{"formula": "double perovskite Ba2YSbO6", "case": "[110]–[001] shear strain: +6.75%", "xc": "DFT (PBEsol)", "calculated smallest direct gap [eV]": 3.917}
{"formula": "C18H10S2", "sg": "P21/c", "xc": "DD-PBE0", "calculated smallest direct gap [eV]": 3.858}